Calculated properties

Crystal & Space group & Functional & Remark & Energy of mixing ΔE_mix (reference states: Nb₃Sn and Nb₃Pb, both in space group Pm3̄n) [meV atom⁻¹] \\
\hline
cubic Nb₆SnPb & Pm3̄, cubic & PET-MAD-S 1.6 (machine-learned potential) & doubtful: the cell and its end members may not have kept one structure & 1.989 \\